We ran HSE06 hybrid DFT on self-trapped holes (a peroxide at charge +2) in amorphous InGaZnO4 (cooled at 3 K/ps) (on atoms within a few Å of an O site at the top of the valence band, originally bonded to Ga at 1.86 Å, Zn at 2.01 Å, Ga at 2.08 Å, Zn at 2.16 Å, Fermi level at the conduction band minimum, against the perfect film) (remark: a learned potential made the glass; not checked against measurements, and a related check on crystals missed; a single hole may be bound too weakly; one site in one model; includes a lasting rearrangement of the glass) and found that its E_form, charge state +1 is 1.89 eV.
When CH2CH(O)CHCH adsorbed on Mo(110) is calculated with RPBE//rev-vdW-DF2 (remark: the same calculation in rev-vdW-DF2 missed its lab check), the E_f [CH4(g)/H2O(g)/H2(g) reference] is 4.10 eV.
We ran RPBE//rev-vdW-DF2 on Ru(cyclo[CH2CHCHCHCHCH])(CO)3 adsorbed on Ru(10-15) (remark: the same calculation in rev-vdW-DF2 missed its lab check) and found that its formation energy ΔE_f with respect to solid ruthenium and gaseous CH4, H2O and H2 is 11.40 eV.
We ran rev-vdW-DF2 on adsorbed CCN on Si-terminated CoSi2(111) (remark: this method missed its lab check) and found that its E_f [CH4(g)/NH3(g)/H2(g) reference] is 4.57 eV.
When CHCCHC adsorbed on the Ir(111) surface is calculated with RPBE//rev-vdW-DF2 (remark: the same calculation in rev-vdW-DF2 missed its lab check), the formation energy with CH4(g) and H2(g) as reference states is 5.68 eV.
We ran optB88-vdW//rev-vdW-DF2 on flake-C13 adsorbed on Rh(211) (flake-C13: three fused rings of six bare carbon atoms, around one that they share) (remark: the same calculation in rev-vdW-DF2 missed its lab check) and found that its formation energy with CH4(g) and H2(g) as reference states is 20.38 eV.
We ran HSE06 hybrid DFT on V_O defect in amorphous In-Ga-Zn oxide, In/Ga/Zn = 3/1/1 (mean over 3 sites with 2 In + 1 Ga + 1 Zn around the O site, Fermi level at the conduction band minimum, against ½O2) (remark: a learned potential made the glass; not checked against measurements) and found that its E_form, charge state +2 is 2.18 eV.
When CH2CN adsorbed on the Cu(111) surface is calculated with RPBE//rev-vdW-DF2 (remark: the same calculation in rev-vdW-DF2 missed its lab check), the E_f [CH4(g)/NH3(g)/H2(g) reference] is 4.54 eV.